Calculated properties

With DFT-PBEsol, we obtain for Nb substituting for V in tetragonal zircon BiVO4 in I41/amd (1 in 6) a substitutional energy of -0.18 eV.
Calculations on Se substituting for Te in Hf5Te4 in I4/m (1 in 12) with DFT-r2SCAN yield a substitutional energy of -0.64 eV.
Calculations on substitutional boron on the aluminum site (B_Al) in In7AlAs3Sb5 in P3m1, no. 156 (site fraction 1/4) with DFT-HSE06 (remark: doubtful: it includes the strain energy of another functional's geometry) yield a substitutional energy of 3.64 eV.
With MS0, we obtain for Ru substituting for Ir (site 1 of 2) in Ir2Si in Pnma (1 in 16) (remark: doubtful: it includes the strain energy of another functional's geometry) a substitutional energy of -0.27 eV.
With r²SCAN+D3(BJ)-ATM+SOC, we obtain for substitutional silicon on the gallium site (Si_Ga) in Y2IrGa3 in P6_3/mmc, no. 194 (site fraction 1/18) (remark: doubtful: it includes the strain energy of another functional's geometry) a substitutional energy of 0.35 eV.
Calculations on As substituting for Ge in TaGe in P213 (1 in 16) with DFT-HSE06 yield a substitutional energy of -0.49 eV.
With DFT-r2SCAN, we obtain for Be substituting for Sn in ilmenite CdSnO3 in R-3 (1 in 8) a substitutional energy of 3.33 eV.
With HSE06+D3(BJ), we obtain for substitutional bismuth on the vanadium site (Bi_V) (site 2 of 2) in Mo2V2S3Se5 in Pm, no. 6 (site fraction 1/4) (remark: doubtful: it includes the strain energy of another functional's geometry) a substitutional energy of 4.77 eV.
Calculations on substitutional cadmium on the gallium site (Cd_Ga) in Mg6ZnGa in Amm2, no. 38 (site fraction 1/8) with DFT-PBEsol (remark: doubtful) yield a substitutional energy of -0.07 eV.
With DFT-HSE06, we obtain for Tl substituting for Rb (site 2 of 2) in CsRb4I5 in R-3m (1 in 12) a substitutional energy of 1.84 eV.
Calculations on substitutional bismuth on the tellurium site (Bi_Te) (site 1 of 5) in MgCd2ZnTe4 in C2, no. 5 (site fraction 1/16) with DFT-HSE06 (remark: doubtful: it includes the strain energy of another functional's geometry) yield a substitutional energy of 2.52 eV.
Calculations on substitutional bromine on the oxygen site (Br_O) (6-fold site) in SrCu2O3 in Pmmn, no. 59 (site fraction 1/24) with DFT-PBEsol yield a substitutional energy of 3.28 eV.
With r²SCAN+SOC, we obtain for substitutional yttrium on the lanthanum site (Y_La) (site 4 of 4) in Ba3La4O9 in R3, no. 146 (site fraction 1/8) (remark: doubtful: it includes the strain energy of another functional's geometry) a substitutional energy of -0.91 eV.
With DFT-r2SCAN, we obtain for Cr substituting for Cu in TiCu2Al in Fm-3m (1 in 16) a substitutional energy of 0.76 eV.
With SevenNet-l3i5 (machine-learned potential), we obtain for substitutional tungsten on the titanium site (W_Ti) in TiNb6Ga in Amm2, no. 38 (site fraction 1/4) a substitutional energy of 0.34 eV.
With DFT-r2SCAN, we obtain for substitutional iron on the manganese site (Fe_Mn) in MnIr4Ga3 in I4/mmm, no. 139 (site fraction 1/4) a substitutional energy of 0.71 eV.
Calculations on substitutional tellurium on the antimony site (Te_Sb) (site 1 of 3) in In8P5Sb3 in P1, no. 1 (site fraction 1/6) with r²SCAN+SOC (remark: doubtful: it includes the strain energy of another functional's geometry) yield a substitutional energy of 0.10 eV.
With mBEEF, we obtain for substitutional thallium on the tin site (Tl_Sn) (next to 4 Si) in Sn3Ge3Si2 in Pmm2, no. 25 (site fraction 1/12) (remark: doubtful: it includes the strain energy of another functional's geometry) a substitutional energy of 0.89 eV.
With MACE-MPA-0 (machine-learned potential), we obtain for Nb substituting for Zr in ZrIrPtZn in I-4m2 (1 in 8) a substitutional energy of 0.92 eV.
With DFT-HSE06, we obtain for substitutional copper on the cadmium site (Cu_Cd) in CdZn3S2Se2 in Cm, no. 8 (site fraction 1/4) (remark: doubtful: a missing or small moment may come from starting with too little spin, or none) a substitutional energy of 1.95 eV.
With DFT-PBEsol, we obtain for Ga substituting for Ge in Ba2Mg6Ge3 in P31m (1 in 9) a substitutional energy of 0.57 eV.
With MACE-MPA-0 (machine-learned potential), we obtain for substitutional lanthanum on the barium site (La_Ba) in BaRh2Zn2 in I4/mmm, no. 139 (site fraction 1/5) a substitutional energy of -1.13 eV.
With SevenNet-0+D3(BJ) (machine-learned potential), we obtain for B substituting for Cu in stannite Cu2CdSiTe4 (1 in 8) a substitutional energy of 1.64 eV.
With r²SCAN+rVV10, we obtain for substitutional manganese on the niobium site (Mn_Nb) in NbW3Mo2C3 in P3m1, no. 156 (site fraction 1/4) a substitutional energy of 1.82 eV.
Calculations on substitutional arsenic on the sulfur site (As_S) in MgHgS2 in I-42d, no. 122 (site fraction 1/16) with AM05 (remark: doubtful: it includes the strain energy of another functional's geometry) yield a substitutional energy of 2.45 eV.
Calculations on Sn substituting for Ti in AlB2-type TiB2 in P6/mmm (1 in 8) with DFT-r2SCAN yield a substitutional energy of 7.93 eV.
Calculations on substitutional titanium on the yttrium site (Ti_Y) (next to 6 Se) in Y4Se3S in Pm-3m, no. 221 (site fraction 1/16) with PET-MAD-S 1.6 (machine-learned potential) yield a substitutional energy of 2.11 eV.
Calculations on substitutional yttrium on the barium site (Y_Ba) in BaLaTi2O6 in P4/mmm, no. 123 (site fraction 1/4) with DFT-r2SCAN yield a substitutional energy of 1.03 eV.
Calculations on substitutional cadmium on the germanium site (Cd_Ge) in Mg2GeO4 in Fd-3m, no. 227 (site fraction 1/8) with DFT-PBEsol yield a substitutional energy of 6.49 eV.
With r²SCAN+SOC, we obtain for substitutional mercury on the aluminum site (Hg_Al) in SrTiPt2Al in I-4m2, no. 119 (site fraction 1/5) a substitutional energy of 1.27 eV.
With DFT-r2SCAN, we obtain for substitutional arsenic on the tellurium site (As_Te) in BeZn3Te4 in I-42m, no. 121 (site fraction 1/16) a substitutional energy of 1.29 eV.
Calculations on substitutional zirconium on the niobium site (Zr_Nb) in NbAs2 in C2/m, no. 12 (site fraction 1/16) with r²SCAN+rVV10+SOC (remark: doubtful: it includes the strain energy of another functional's geometry) yield a substitutional energy of -0.47 eV.